According to DFT (r2SCAN), manganese incorporated on the titanium sublattice (Mn_Ti) in tetragonal lead titanium oxide (1 out of 8) has a net spin magnetic moment per cell of 3 μ_B and a maximum site-projected spin moment of 2.457 μ_B.
At the MS-B86bl level, nickel incorporated on the boron sublattice (Ni_B) (next to 1 As and 3 P) in B7P2As3Sb2 (space group #160) (1 out of 28) (remark: doubtful: the moment doesn't fit the electron count, so bands are partly filled on this k-mesh) shows a net spin magnetic moment per cell of 0.625 μ_B and a maximum site-projected spin moment of 0.338 μ_B.
At the DFT-PBEsol level, Re substituting for Al (4-fold site) in theta-Al2O3 (space group C2/m) (1 in 12) shows a net spin magnetic moment per cell of 2 μ_B.
According to r2SCAN+D3(BJ), tantalum incorporated on the copper sublattice (Ta_Cu) in CuCNS (space group #186) (1 out of 8) has a net spin magnetic moment per cell of 2 μ_B.
According to DFT (r2SCAN), a neutral lithium interstitial defect (Li_i) in Pb2NaCsBr6 (space group #146) (periodic cell with 30 atoms) has a net spin magnetic moment per cell of 1 μ_B and a maximum site-projected spin moment of 0.405 μ_B.
According to DFT (r2SCAN), a neutral strontium antisite on the manganese site (Sr_Mn) in MnSr2S2F2 (space group #115) (periodic cell with 28 atoms) has a net spin magnetic moment per cell of 5.001 μ_B and a maximum site-projected spin moment of 4.171 μ_B.
At the DFT-PBEsol level, antimony incorporated on the selenium sublattice (Sb_Se) in Zn2Cd2S3Se (space group #3) (1 out of 4) (remark: doubtful: the moment doesn't fit the electron count, so bands are partly filled on this k-mesh) shows a net spin magnetic moment per cell of 0.711 μ_B and a maximum site-projected spin moment of 0.153 μ_B.
At the DFT (r2SCAN) level, lead incorporated on the gallium sublattice (Pb_Ga) in GaInLi2Se4 (space group #82) (1 out of 5) shows a net spin magnetic moment per cell of 1 μ_B and a maximum site-projected spin moment of 0.146 μ_B.
At the r2SCAN+D3(BJ) level, selenium incorporated on the silver sublattice (Se_Ag) (5-fold site) in Ag6SiSO8 (space group #141) (1 out of 12) shows a net spin magnetic moment per cell of 1 μ_B and a maximum site-projected spin moment of 0.255 μ_B.
According to DFT (r2SCAN), the neutral silicon self-interstitial (Si_i) in SnSi9 (space group #82) (periodic cell with 30 atoms) (remark: doubtful: the moment doesn't fit the electron count, so bands are partly filled on this k-mesh) has a net spin magnetic moment per cell of 0.559 μ_B and a maximum site-projected spin moment of 0.061 μ_B.
At the HISS level, a neutral lithium vacancy (V_Li) (6-fold site) in NiLi2O6I (space group #146) (periodic cell with 40 atoms) shows a net spin magnetic moment per cell of 3 μ_B and a maximum site-projected spin moment of 1.067 μ_B.
According to hybrid DFT (HSE06), a neutral aluminum vacancy (V_Al) (site 3 of 4) in Al4In4PAs7 (space group #160) (periodic cell with 48 atoms) (remark: doubtful) has a net spin magnetic moment per cell of 1 μ_B.
At the r2SCAN+D3(BJ)-ATM level, a neutral aluminum vacancy (V_Al) in AlTl2NaF6 (space group #225) (periodic cell with 40 atoms) shows a net spin magnetic moment per cell of 1 μ_B.
According to optB88-vdW, a neutral rhenium vacancy (V_Re) in double perovskite ReZnBa2O6 (periodic cell with 40 atoms) (remark: doubtful: the moment doesn't fit the electron count, so bands are partly filled on this k-mesh) has a net spin magnetic moment per cell of 0.666 μ_B and a maximum site-projected spin moment of 0.056 μ_B.
According to vdW-DF-cx, Se substituting for N (2-fold site) in CaN6 (space group Fddd) (1 in 36) has a net spin magnetic moment per cell of 1 μ_B and a maximum site-projected spin moment of 0.398 μ_B.
According to hybrid DFT (HSE06), a neutral manganese antisite on the germanium site (Mn_Ge) in MnPt7Ge2Bi2 (space group #139) (periodic cell with 24 atoms) has a net spin magnetic moment per cell of 14.05 μ_B and a maximum site-projected spin moment of 4.445 μ_B.